First-principles data

Compound	Space group	Theory	Remark	E_rel (reference: Amm2 ordering, 25% unlike pairs) [meV atom⁻¹]
CrMo2W2C5	Cm, #8	mBEEF	doubtful: it includes the strain energy of another functional's geometry	-5.796